According to r2SCAN, the (001) surface of NiPt3Si4 [P21/m] (terminated by Si over Pt, Pt, Si, Si and Ni) has a surface energy of 1.38 J/m^2.

At the r2SCAN+U level, the (01-12) surface of CoZrF6 [R-3m] (ending in half a plane of F over CoZrF4) shows a surface energy of 0.37 J/m^2.

According to r2SCAN, the (100) surface of Ni3Ge2 [Pmma] (terminated by half a layer of NiGe2 over 2 Ni) has a surface energy of 1.75 J/m^2.

According to r2SCAN+rVV10, the (001) surface of Y5AlTe4 [I4/m] (terminated by Y5AlTe4 over Y5AlTe4) has a surface energy of 0.65 J/m^2.

According to r2SCAN, the (101) surface of SrPtZn [Pnma] (ending in Sr over SrPt) has a surface energy of 0.66 J/m^2.

At the r2SCAN level, the (11-3) surface of SrAu2Al3 [C2/m] (terminated by Au over Al) shows a surface energy of 0.90 J/m^2.

According to r2SCAN, the (010) surface of La4IrO7 [C2/m] (terminated by La4IrO7 over La4IrO7) has a surface energy of 1.15 J/m^2.

At the r2SCAN level, the (101) surface of DyCrO4 [I41/amd] (terminated by Dy over O) shows a surface energy of 1.06 J/m^2.

At the r2SCAN level, the (110) surface of AgRh(SO4)2 [C2/m] (terminated by half a layer of O over S, half a layer of O and 2 O) shows a surface energy of 0.85 J/m^2.

At the r2SCAN level, the (103) surface of V2Ru [I4/mmm] (terminated by V2Ru over V2Ru) shows a surface energy of 2.99 J/m^2.

At the r2SCAN+rVV10 level, the (001) surface of Sc2Te3 [Fddd] (terminated by ScTe2 over Sc2Te2) shows a surface energy of 0.51 J/m^2.

At the r2SCAN+U level, the (010) surface of BaNiO2 [Cmcm] (terminated by Ba over 2 O) shows a surface energy of 0.66 J/m^2.

At the r2SCAN level, the (010) surface of La11V4O26 [P-1] (terminated by O over O and O) shows a surface energy of 0.53 J/m^2.

At the r2SCAN level, the (100) surface of HfW2O8 [P213] (ending in 2 O over O and W) shows a surface energy of 0.65 J/m^2.

At the r2SCAN+rVV10 level, the (100) surface of rock-salt YSb (terminated by YSb over YSb) shows a surface energy of 0.75 J/m^2.

According to r2SCAN, the (001) surface of PdSn3 [Cmce] (terminated by half a layer of Pd over 3 Sn) has a surface energy of 0.73 J/m^2.

At the r2SCAN level, the (100) surface of Aurivillius-phase SrBi2Ta2O9 [Cmc21] (terminated by half a layer of O over Bi) shows a surface energy of 0.95 J/m^2.

According to r2SCAN+rVV10, the (10-10) surface of BaCuBi [P63/mmc] (ending in Cu (out of CuBi) over Bi (out of CuBi) and 2 Ba) has a surface energy of 0.74 J/m^2.

According to r2SCAN, the (100) surface of Ca2Al2SiO7 [P21] (ending in half a plane of Ca over Ca) has a surface energy of 1.16 J/m^2.

At the r2SCAN+rVV10 level, the (100) surface of AuSeO3 [P-1] (terminated by O over Se and O) shows a surface energy of 0.58 J/m^2.

At the r2SCAN level, the (11-20) surface of Eu(ClO4)3 [P63/m] (ending in O over 2 O, half a plane of Cl2O2, 2 O, Cl, 2 O and Cl) shows a surface energy of 0.13 J/m^2.

At the r2SCAN level, the (001) surface of Sc2Mg2AgAu2Zn [P-4m2] (terminated by half a layer of AgAu over ScMg) shows a surface energy of 1.41 J/m^2.

At the r2SCAN+rVV10 level, the (101) surface of AgCuIn2Se4 [I-42m] (terminated by half a layer of Ag over Se) shows a surface energy of 0.69 J/m^2.

According to r2SCAN+rVV10, the (100) surface of Y5Sb4S [I4/m] (terminated by half a layer of YS over YSb) has a surface energy of 0.96 J/m^2.